Simulation summary

crystal	space group	system	functional	result
Ni3AgSn3	Cm	(010) facet, 8.2 Å film	r2SCAN+rVV10	WF 4.53 eV
ZrAu	P4/mmm	Li-for-Au substitution, 1 in 16	DFT (r2SCAN)	density of states within about 0.4 eV of the Fermi energy 0.964 states/eV per atom
MgSnIn4S8	R3m	Si-for-In substitution (4-fold site), 1 in 8	DFT (r2SCAN)	a 7.769 angstrom; c-axis length 18.85 angstrom; ⟨d⟩ from the doped site to its 4 NNs 2.162 angstrom; ΔV_atom/V_atom -1.133 %
FePt2Ni8	-	(100) thin film, about 12 Å thick (on the ordered crystal's own axes)	HSE12s	total magnetic moment per atom 1.11 Bohr magnetons per atom